Zr6RuC in P-1 by r²SCAN → formation energy -0.37 eV per atom
Al3NbO7 in Pnma by r2SCAN+D3(BJ)-ATM → formation energy -2.90 eV per atom
TiS2 in P63/mmc by HSE06+D3(BJ) (remark: doubtful: it includes the strain energy of another functional's geometry) → formation energy -1.39 eV per atom [observed: TiS2 (P-3m1): formation enthalpy -400.8 kJ/mol (298.15 K)]
Au7Ag2In2 in Immm by optB88-vdW (remark: doubtful: it includes the strain energy of another functional's geometry) → formation energy -0.05 eV per atom
NbSn3Se6Te2 in P3m1 by optPBE-vdW → formation energy -0.23 eV per atom
W5MoN6 in P3m1 by GGA-PBEsol → formation energy -0.23 eV per atom
IrPt2Al4 in C2/m by MS0 (remark: doubtful: it includes the strain energy of another functional's geometry) → formation energy -0.76 eV per atom
Ti4GaC2O in P-6m2 by RPA@r2SCAN → formation energy -1.33 eV per atom
CsBe4Bi3 in P4/mmm by r²SCAN → formation energy 0.21 eV per atom
Be2AlGaSi2N6 in P1 by HSE → formation energy -1.23 eV per atom
LaSn2BiO6 in R-3 by LAK (remark: doubtful: it includes the strain energy of another functional's geometry) → formation energy -1.79 eV per atom
Pb2TaNbO7 in Amm2 by SevenNet-l3i5 (machine-learned potential) → formation energy -2.18 eV per atom